LiZnN (F-43m); PET-OMat-S+D3(BJ) (machine-learned potential) (remark: without LO-TO splitting); highest Γ-point phonon frequency 484 cm-1
Zr₃S₄Se₂ (P3m1); PBEsol+SOC; calculated E_gap 0.39 eV
Sr₂AlO₄ (I4/mmm); LAK; average volume per atom 13.1 Å3/atom
NbZnPt₂ (P4/mmm); HSE06 (remark: without LO-TO splitting); highest Γ-point phonon frequency 228 cm-1
LaGaSe2 (Pmn21); PBEsol; total (electronic + ionic) dielectric constant 26.4
NaAl₂BiO₆ (R3), with the lattice vectors of NaTi₂BiO₆; r²SCAN+D3(BJ)-ATM; lowest zone-center optical phonon frequency (negative if imaginary) 141.3 cm-1
LaNiO3 (Imma), +1.5% shear strain between [010] and [001]; r2SCAN; lowest zone-center optical phonon frequency (negative if imaginary) 59.58 cm-1
ordered Cs₀.₅Rb₀.₅I (P6̄m2); AFQMC; cohesive energy Ec 2.808 eV atom⁻¹
ordered Ga₀.₅Al₀.₅N (R3m), +1.2% (0001) biaxial strain; r2SCAN; total energy per atom referenced to zero strain 4.619 meV per atom; mean in-plane stress (negative in compression) 5.665 GPa
TaAl (P4/nmm), with the lattice vectors of WAl; PBEsol; phonon-limited basal-plane resistivity at room temperature 24.36 uOhm cm; 300 K lattice-scattering resistivity along c 42.20 uOhm cm; λep 0.828; mean free path le of conduction electrons at room temperature 2.905 nm [experiment: unstrained TaAl (phase not stated): resistivity 27 μΩ cm]
Al₂CO (I4̄2d), under uniaxial strain of +2% in the [100] direction; PBEsol (remark: without LO-TO splitting); highest Γ-point phonon frequency 799 cm-1
Al₂TeSBr₂ (P1̄); MACE-MPA-0+D3(BJ) (machine-learned potential); bulk modulus 17 GPa
Sn₃STe₂Se₃ (P1); rVV10; mean nearest-neighbour (NN) distance of tellurium for a coordination number of 3 3.031 Å
PdCuSc₂ (Fm3̄m), with the lattice vectors of PdCuAl₂; PET-OMAD-S (machine-learned potential) (remark: without LO-TO splitting); highest Γ-point phonon frequency 325 cm-1
LaTi₂Zn (P4mm); PBEsol; lowest zone-center optical phonon frequency (negative if imaginary) 90.86 cm-1
CdAl₂Te₄ (P4/nbm); MACE-MPA-0 (machine-learned potential); average volume per atom 31.1 Å3/atom
Mo₂AlSb₃ (P4̄m2), with the lattice vectors of Nb₂AlSb₃; optB86b-vdW+SOC; average DOS within approximately ±0.2 eV of the Fermi level 0.884 states/eV per atom
Bi₄Te₃ (R3̄m); rVV10; average volume per atom 36.5 Å3/atom
K2CdSiTe4 (I-42m), +1.2% shear strain between [110] and [001]; PBEsol (remark: doubtful); total (electronic + ionic) dielectric constant 10.8
PdRh₂ (I4/mmm); PET-OMat-S (machine-learned potential); bulk modulus 210 GPa
Li₂CdSnS₃Se (Cm); WC (remark: doubtful: it includes the strain energy of another functional's geometry); heat of formation -0.84 eV atom⁻¹
Cd6ZnS2Se5 (R3m); r2SCAN; lowest zone-center optical phonon frequency (negative if imaginary) 19.52 cm-1
Ta2WMoC4 (Pmm2); MACE-MPA-0 (machine-learned potential); bulk modulus 369 GPa
ordered Cd₀.₂Hg₀.₂Zn₀.₆Se (Imm2); LDA; calculated E_gap 0.38 eV